According to HSE06, Ba$_2$O$_6$PbW (space group No. 12) has a computed smallest direct band-gap energy E$_g$,dir of 3.05 eV, a density ρ of 7.85 g/cc and a signed distance to the hull of all other phases (positive above) of 67 meV per atom.
At the r2SCAN+rVV10 level, Bi$_2$NaRb (space group No. 123) shows a volume of 31.5 Å³/atom.
At the r2SCAN+rVV10 level, BaCdSi (space group Imma) shows a formation energy of -0.45 eV/atom.
When Na3O4P (P-421c) is measured, the formation enthalpy is -1917 kJ/mol (tetragonal, 298 K). At the r2SCAN level, α-Na$_3$O$_4$P shows a formation energy of -2.37 eV/atom.
According to DD-r2SCANH, Cl$_3$K (space group No. 4) has a lowest direct band-to-band transition energy minus band gap in DD-r2SCANH of 0.11 eV.
According to r2SCAN+rVV10, ClOSc (space group No. 59) has a volume of 18.4 Å³/atom.
According to linear response in PBEsol, Ba$_2$Cu$_2$Se (space group No. 166) has an electron-phonon coupling constant of 0.29.
At the r2SCAN level, B$_2$C$_2$Th (space group No. 127) shows a total magnetic moment per atom of 0.00 μ_B/atom.